DFT results

formula; symmetry; case; functional; E_vac − E_CBM [eV]
CdO; F-43m; (110) surface, 10.8 Å film; PBE+D3; 5.26
Be3HgS2Se2; No. 160; (11-20) surface, slab thickness = 3.6 Å; PBE; 3.33
TiS3; -; 2D sheet; r2SCAN; 5.02
SrCo2As2; I4/mmm; (101) surface, 3.8 Å film; PBE; 4.33
BiSb3Se2Te4; No. 8; (010) surface, slab thickness = 6.3 Å; PBE; 4.25
ZnHgSeTe; No. 160; (11-20) surface, slab thickness = 6.6 Å; PBE; 4.20
BiSbSe2Te; No. 160; 2D sheet, layer number N = 1; PBE+D3(BJ); 4.66
Mg3P2; No. 164; (11-20) surface, slab thickness = 6.2 Å; PBEsol+D3; 3.84